First-principles data

According to r2SCAN+rVV10//rev-vdW-DF2, the reaction Co(iPr-amd)2(g) + 2 SiHCl3(g) → CoSi(s) + 2 CH3CH(CH3)NC(CH3)NC(CH3)CH3(g) + SiCl4(g) + H2(g) + 2 HCl(g) (iPr-amd: N,N'-diisopropylacetamidinate) (remark: this method missed its lab check, putting depositions too far uphill) has a ΔEel for the reaction of 1.87 eV, a ΔG at 200 °C with each gas at 1 bar of -0.64 eV, a ΔG at 300 °C with each gas at 1 bar of -1.08 eV and a ΔG at 400 °C with each gas at 1 bar of -1.53 eV. According to rev-vdW-DF2, *Hf(NH₃)I₄ → *Hf(NH₂)I₄ + *H on the Hf/N-terminated HfN(100) facet (remark: a much lower path may exist) has a transition-state N–H bond length for the bond being broken of 1.38 Å, a ν‡ (magnitude of the imaginary frequency, fixed slab) of 1463 cm^-1, a net Bader charge of the adsorbate at the transition state of -0.76 e and a ZPE correction to the forward barrier of -0.16 eV. According to PBEsol on HSE06 geometries, cobalt at the hafnium position in Hf1 O4 Si1 (I4₁/amd, #141) (charge +1, spin 3, about C1 symmetry, nucleus: O with 1 Si at 1.64 Å, 1 Co at 1.93 Å and 1 Hf at 2.28 Å, 1.93 Å from the atom with the most spin) (remark: a lower, rearranged state exists; the ground state is unsure) has a ¹⁷O isotropic hyperfine coupling constant of -16.4 MHz, an electron–nuclear dipolar coupling constant T for ¹⁷O (A∥ = A_iso + 2T) of -1.41 MHz, a ¹⁷O NQCC of -3.62 MHz and a N↑ − N↓ in the atom's Voronoi cell of 0.213 electrons. At the HSE06 hybrid DFT level, a substitutional selenium atom next to a substitutional antimony atom in Si (global-minimum configuration found for each charge state) shows a minimum principal component of the elastic dipole tensor for q = 0 (positive = expansive) of 6.4 eV, a middle principal value of the elastic dipole tensor Pij at q = 0 (positive = expands the crystal) of 6.4 eV and a largest principal value of the elastic dipole tensor in charge state 0 (positive for lattice expansion) of 13.9 eV. According to r2SCAN meta-GGA, C on Si's site next to a vacancy of Si in 4H-SiC (P63mc) (on the hexagonal site of Si and the quasi-cubic site of Si, net spin 2 μB at charge 0 and 3 μB at charge -1, in a metastable form at charge 0) (remark: may be a broken-symmetry spin state; the spin is unsure; such energies were too low in their lab check) has a photon energy of vertical emission on electron capture at charge 0, if radiative of 1.48 eV, an E_abs for electron photoemission to the conduction band from q = -1 (vertical) of 1.92 eV, a vertical emission energy for recombination of a valence band hole with the defect in charge state -1 of 0.69 eV and a vertical hole photoionization energy of the defect in charge state 0 of 1.12 eV. According to transition-state theory on r2SCAN+rVV10, one NO molecule in normal-density SiO₂ continuous random network generated by bond switching (at one cell's bottleneck, in a ring of 7 Si and 7 O atoms, centred 2.33 Å from the nearest atom of the undisturbed glass, closest contact N to O 2.56 Å) (remark: not checked against measurements; the glass is a bond-switching model; the search can miss sites where the gas takes an electron or reacts; uncertain by an order of magnitude or more; a real film may be far more permeable) has a log10 of that cell's dilute-gas permeability in mol/(m s Pa) at 25 °C of -22.8, a log10 of that cell's dilute-gas permeability in mol/(m s Pa) at 200 °C of -20.1, a log10 of that cell's dilute-gas permeability in mol/(m s Pa) at 400 °C of -18.7 and a log10 of that cell's dilute-gas permeability in mol/(m s Pa) at 900 °C of -17.1. At the r2SCAN+rVV10 level, the etch step (*Ge)GeF3 → *GeF + GeF2(g) (GeF2 leaving; once the site has reacted with 2 F2) on Si₀.₅Ge₀.₅(100)-(2×1) with its dimer atoms each bearing one F (A = 1.22 nm² per surface cell) (remark: one random arrangement of the alloy; other bonds change too) shows a ΔZPE of the barrier of -0.04 eV and a zero-point correction to the reaction energy to the separated products of -0.06 eV. According to r2SCAN+rVV10//rev-vdW-DF2, the reaction HCOOH* → HCO* + OH* on Ir(111) precovered with 1.9 (MeCp) per nm² (1.61 nm² cell) (remark: the same calculation in rev-vdW-DF2 missed its lab check on clean surfaces' barriers; any barrier to entering the layer is left out) has an ETS relative to the gas-phase reactant of -0.59 eV. According to r2SCAN+rVV10, 1L AgAlP₂S₆ (CuInP₂S₆ prototype) (up-polarized, optimized from a polar initial structure) (remark: not checked against measurements; it has no polar well) has an Ag–S interatomic distance around Ag with 6 nearest neighbours of 2.74 Å and an Al–S interatomic distance around Al with 6 nearest neighbours of 2.46 Å. According to PBE0-D3(BJ)//ωB97X-D3(BJ), gaseous SbH2(NEt2) (name: (diethylamido)dihydridoantimony) (remark: not checked against measurements) has a vertical IE of 7.86 eV. According to rev-vdW-DF2, the reaction Al(CH3)2Cl* → Al(CH3)Cl* + CH3* on Al-terminated Al3Ta(110) precovered with 17.9 Ta per nm² (1.4 nm² cell) (remark: this method missed its lab check on clean surfaces' barriers; no saddle, as the path falls straight to the products; further bonds break past the saddle) has an E_max(proposed path) − E(gas-phase reactant) of -3.51 eV. At the transition-state theory with Eckart tunneling on r2SCAN-D4//ωB97X-D3(BJ) level, the gas-phase OA reaction Rh(hfac)(CO)₂ + CH₃OH ⟶ RhH(CH₃O)(hfac)(CO)₂ (hfac: hexafluoroacetylacetonate) (remark: the same calculation in ωB97M-V missed its lab check on rates; may be far slower at low pressure) shows a decadic logarithm of the reaction rate constant in cm³ per molecule per second at 100 °C in the high-pressure limit of -34.0, a decadic logarithm of the reaction rate constant in cm³ per molecule per second at 200 °C in the high-pressure limit of -29.9, a decadic logarithm of the reaction rate constant in cm³ per molecule per second at 300 °C in the high-pressure limit of -27.2 and a decadic logarithm of the reaction rate constant in cm³ per molecule per second at 400 °C in the high-pressure limit of -25.2.